{"compound": "orthorhombic Rb2Hg3Te4", "space_group": "Pbcn, No. 60", "system": "V_Hg⁰", "method": "r2SCAN+rVV10", "net magnetic moment of the vacancy supercell relative to the pristine supercell [μ_B]": 0.00}